Calculations on alpha-PbO2-type zinc fluoride with revPBE+D3(BJ) yield an energy difference ΔE vs. the rutile-type polymorph of 0.360 meV per atom.
Calculations on anatase TiO2 (space group I41/amd) with LDA (remark: doubtful: it includes the strain energy of another functional's geometry) yield an energy difference ΔE vs. the rutile-type polymorph of -11.15 meV per atom.
With PBEsol, we obtain for alpha-quartz silica an energy difference ΔE vs. the rutile-type polymorph of -59.09 meV per atom.
With rigid-ion Morse (force field), we obtain for alpha-quartz germanium dioxide (space group P3_221, trigonal) an energy difference ΔE vs. the rutile-type polymorph of 32.71 meV per atom.
Calculations on cubic magnesium hydride (MgH2) (space group Pa-3, cubic) with PET-OMat-S (machine-learned potential) yield an energy difference ΔE vs. the rutile-type polymorph of 36.96 meV per atom.
Calculations on cubic platinum dioxide (PtO2) (space group Fm-3m, cubic) with rSCAN (remark: doubtful: it includes the strain energy of another functional's geometry) yield an energy difference ΔE vs. the rutile-type polymorph of 509.3 meV per atom.
Calculations on fluorite-type ruthenium dioxide with MACE-MPA-0 (machine-learned potential) yield an energy difference ΔE vs. the rutile-type polymorph of 316.6 meV per atom.
Calculations on MgF2 (space group Imma) (started as C2/m) with PBEsol (remark: doubtful: it includes the strain energy of another functional's geometry) yield an energy difference ΔE vs. the rutile-type polymorph of 126.2 meV per atom.
Calculations on trigonal hafnium oxide (HfO2) (space group P3_121, trigonal) with PBE yield an energy difference ΔE vs. the rutile-type polymorph of 251.2 meV per atom.